Calculated properties

* dissociation of adsorbed NH₃ into adsorbed NH₂ and H on O-precovered Rh(111) (11.9 O atoms per nm²), 1.01 nm² cell: harmonic transition-state theory on rev-vdW-DF2 (remark: this method missed its lab check on clean surfaces' barriers) log10 of the forward rate constant in s⁻¹ (200 °C) -6.9, log10 of the forward rate constant in s⁻¹ (300 °C) -3.3, log10 of the forward rate constant in s⁻¹ (400 °C) -0.8, log10 of the backward rate constant in s⁻¹ (300 °C, per site at unit coverages) 9.2, log10 of the reaction probability per collision from the gas (300 °C, if the layer doesn't block it) -7.8
* the reaction CH4* → CH3* + H* on Al-terminated Al3Ti(110) precovered with 8.6 CH3 per nm², 1.4 nm² cell: r2SCAN+rVV10//rev-vdW-DF2 (remark: the same calculation in rev-vdW-DF2 missed its lab check on clean surfaces' barriers; the layer has a lower arrangement that the search missed; the surface itself rearranges; counts from the reactant's rearranged layer; the top may be too high, as its layer is in a higher form than the reactant's; the layer is metastable) energy of the transition state relative to the gas-phase reactant 2.63 eV, energy of the transition state less that on the clean surface, both relative to the gas 1.06 eV
* solid Dy(C10H10F7O2)3(phen) (C10H10F7O2 has SMILES CC(C)(C)C(=O)C=C([O-])C(F)(F)C(F)(F)C(F)(F)F), molecular crystal, space group P21/c, 4 formula units per primitive cell: r2SCAN-D4//rev-vdW-DF2 (remark: the same calculation in rev-vdW-DF2 missed its lab check on differences between like compounds) static sublimation energy (no vibrations) 177.5 kJ/mol, sublimation enthalpy at 298 K (estimated as the static energy minus 2RT) 172.5 kJ/mol, D4 dispersion part of the static sublimation energy 124.9 kJ/mol
* Ga7AlAs8 (space group F-43m), Cu on Ga's site, an ordered alloy, on the 4a site with 4 As neighbours at a mean 2.46 Å: r2SCAN with HSE06 band edges (remark: spin-orbit coupling matters here, and is left out; less sure for a partly filled d or f shell; this method missed its lab check) transition level above valence band (-1/-2) 0.61 eV, transition level below conduction band (-1/-2) 0.87 eV
* InGaZnO4 (space group P2/m), Sn on Ga's site next to Zn on Ga's site, Ga and Zn ordered in rows, charge +1, spin 1/2, about C1 symmetry, nucleus: Zn with 4 O at 1.95 to 2.11 Å, part of the defect, 2.11 Å from the atom with the most spin: HSE06 hybrid DFT (remark: the isotropic part lacks core polarization) principal ⁶⁷Zn hyperfine value (smallest in size) -10.0 MHz, principal ⁶⁷Zn hyperfine value (middle in size) -10.7 MHz, principal ⁶⁷Zn hyperfine value (largest in size) -11.8 MHz
* gold adatom defect on an unsupported 2H-WSe₂ monolayer with 2% in-plane biaxial tensile strain: rev-vdW-DF2 (remark: its spin or shape changed in this method; not checked against measurements) formation energy when neutral (from fcc Au) 2.49 eV
* complex of TaH₂Br₃ with AlH₂Br formed when TaHBr₄ and AlH₃ exchange ligands in the gas phase, singlet: r2SCAN-D4//ωB97X-D3(BJ) (remark: not checked against measurements) enthalpy at 298 K relative to the separated reactants -160.3 kJ/mol
* rhombohedral BaTiO3 (space group R3m), Au on Ti's site: HSE06 hybrid DFT distance from the Au atom to its nearest neighbour, O (charge -3) 2.23 Å, displacement of the Au atom from the lattice site (charge -3) 0.04 Å